Computed values

Task: estimate the r2SCAN on HSE06 geometries result for the fluorine-lithium pair (F_O–Li_Zn) in InGaZnO4 (space group P2/m, no. 10) (Ga and Zn ordered in rows, charge +1, spin 1/2, on the O site with 3 In and 1 Zn at a mean 2.12 Å, about Cs symmetry, nucleus: O with 2 Ga at 1.97 Å and 1 Li at 2.13 Å, with the most spin).
Answer: nuclear quadrupole coupling constant of ¹⁷O -7.97 MHz and atomic spin population (Voronoi partitioning) 0.605 electrons

Q: What does TASK on r2SCAN geometries give for the inversion boundary (IDB* model) with (10-10) boundary plane in BeO (space group P6_3mc, no. 186) (compressed by 3% perpendicular to the plane, with the work term for that constant stress included, periodic images 30 Å apart) (remark: not checked against measurements; a shift away from the gap comes only from the repetition)?
A: The theoretical band-gap shrinkage is -0.009 eV, the valence-band offset relative to the perfect crystal (positive when the edge is higher) is -0.008 eV and the conduction band minimum relative to that of the pristine bulk is 0.001 eV.

Task: estimate the RPBE ΔSCF on r2SCAN+rVV10 geometries result for a surface Co atom (bonded to 9 Co, and to 2 C and Co of the adsorbate; 0.3 Å above the adsorbate-free surface's top heavy atom) beside reacted CoCp2 (split into C10H8Co (on Co) and 2 × H (on Co)) on pristine Co(0001) (adsorption density 1.19 nm⁻²) (remark: its lab check passed, but had no case like this; its calibration, in a metal, may not carry over; other products may be lower; about the mean of a spin-split line).
Answer: Fermi-referenced Co 2p3/2 XPS binding energy calibrated to a single measured peak 778.04 eV

Task: estimate the r2SCAN+rVV10 result for TMA adsorbed on H-terminated Ge(110) with one H per outermost Ge atom (non-dissociative adsorption, θ = 0.74 nm⁻²).
Answer: deformation energy of the substrate 0.02 eV, adsorbate deformation energy 0.07 eV, interaction energy of the deformed adsorbate and surface -0.57 eV and nonlocal dispersion component of E_ads -0.26 eV

Q: What does CCSD(T)//ωB97X-D3(BJ) give for the dissociative (e,2e) ionization of gas-phase Hf(NH2)2 to NH2⁺ and neutral Hf(NH2) (remark: not checked against measurements; the spin-orbit correction may lower a closed shell slightly too much)?
A: The thermochemical threshold at 0 K is 15.60 eV.

Q: What does r2SCAN+rVV10 give for HfCl4 adsorbed on GaN(10-10) carrying a single NH2 on every top-layer Ga and a single H on every top-layer N (non-dissociative adsorption, θ = 1.01 nm⁻²)?
A: The Bader charge on the adsorbate (net, positive for electron loss) is -0.16 e and the vacuum level shift ΔE_vac due to adsorption is 2.05 eV.

Q: What does HSE06 on r2SCAN+rVV10 geometries give for Sc-doped wurtzite GaN with Sc on 25% of cation sites (uniform switching path through layered-hexagonal, (0001) film, ε_biax = -1%, one quasirandom Ga36Sc12N48 cell) (remark: not checked against measurements)?
A: The ferroelectric switching barrier is 448.3 meV per formula unit.

Q: What does PBEsol on HSE06 geometries give for an oxygen divacancy (V_O–V_O) in corundum (Al2O3) (charge +1, spin 1/2, about Ci symmetry, nucleus: Al with 5 O at 1.80 to 1.97 Å, 2.92 Å from the atom with the most spin, mean of 2 alike)?
A: The quadrupole coupling constant C_Q(²⁷Al) is 4.85 MHz and the atomic spin population (Voronoi partitioning) is 0.072 electrons.

Q: What does ωB97M-V//ωB97X-D3(BJ) give for the gas-phase dissociative ionization e⁻ + SnCl3(OtBu) → SnCl3⁺ + OtBu + 2 e⁻ (remark: not checked against measurements)?
A: The thermochemical threshold at 0 K is 11.86 eV.

Q: What does r²SCAN give for a Ga atom (neighbours O at 1.91, 1.92, 1.94, 1.96 and 1.98 Å; nearest metal Ga at 2.83 Å; 4.82 Å from the defect) at an O vacancy (charge +1; the missing O was bonded to 2 Ga and 1 Zn; nearest metals Ga at 1.6 Å, Zn at 2.0 Å, Ga at 2.5 Å, Ga at 2.8 Å and Ga at 3.2 Å) in amorphous Ga-Zn oxide (Ga:Zn = 5:1) (remark: a learned potential made the glass; this form is never the stable one in HSE06)?
A: The s contribution to the local spin moment in the PAW sphere is 0.003 electrons, the l = 1 projected spin population in the atom's PAW augmentation sphere is 0.002 electrons and the d-orbital spin population in the atom's PAW sphere is 0.001 electrons.

Q: What does r2SCAN+rVV10 give for amorphous SiO2 with 4.1 Si-CH3 per nm² (remark: one small patch, and a learned potential made the glass; a thin slab's edges, which may be those of its other face)?
A: The vacuum-aligned VBM energy is -7.25 eV.

Q: What does transition-state theory on r2SCAN+rVV10 give for the reaction O-H* + Ru(EtCp)2 → O-Ru(EtCp)* + EtCpH (Ru(EtCp)2 = bis(ethylcyclopentadienyl)ruthenium) at a full inhibitor layer of ethanol (bound by EtOH + OH* → C2H5O* + H2O; 5.9 per nm²), less one molecule per cell, on amorphous HfO2 with 6.7 OH per nm² (1.19 nm² cell, gas at 10 Pa) (remark: not checked against measurements; an unconfirmed saddle; one patch of a glass that a learned potential made; with estimated vibrations)?
A: The log10 of the net rate per site in s⁻¹ at 150 °C, for this reaction in the absence of competing ones is -26.7, the log10 of the net rate per site in s⁻¹ at 250 °C, for this reaction in the absence of competing ones is -20.9 and the log10 of the net rate per site in s⁻¹ at 350 °C, for this reaction in the absence of competing ones is -17.3.

Task: estimate the ωB97X-D3(BJ) result for gaseous CFBr2I (name: dibromofluoroiodomethane).
Answer: energy of zero-point vibrations 0.256 eV, ω_min (harmonic) 129 cm-1 and highest harmonic vibrational frequency 1098 cm-1

Task: estimate the GGA-PBEsol result for CrB-type CaSi (space group Cmcm, no. 63) (remark: not checked against measurements).
Answer: (ħω_p,a)² 8.78 eV², (ħω_p,b)² 4.89 eV² and (ħω_p,c)² 13.5 eV²

Task: estimate the harmonic transition-state theory on r2SCAN+rVV10//rev-vdW-DF2 result for the reaction Mo(CH2CHCH2)Cp(CO)2* → MoCp(CO)2* + CH2CHCH2* on Mo(110) precovered with 1.1 (Cp) per nm² (slab cell with a surface area of 1.75 nm²) (remark: the same calculation in rev-vdW-DF2 missed its lab check on clean surfaces' barriers; it may split as it lands; the saddle has no imaginary mode on a rigid slab; may be too fast, as any rise to the separated fragments isn't counted).
Answer: base-10 logarithm of the forward reaction rate constant in s⁻¹ at 200 °C 11.3, base-10 logarithm of the forward reaction rate constant in s⁻¹ at 300 °C 11.6 and base-10 logarithm of the forward reaction rate constant in s⁻¹ at 400 °C 11.7

Q: What does rev-vdW-DF2 give for Ir(cyclo[C(CH2)CHCHCHCH])(cod) adsorbed on Ir(111) (cod: 1,5-cyclooctadiene)?
A: The Bader charge on the adsorbate (net) is 0.09 e, the ΔΦ upon adsorption (1 adsorbate per 1.61 nm²) is -1.35 eV and the highest harmonic vibrational frequency of the adsorbate is 3055 cm-1.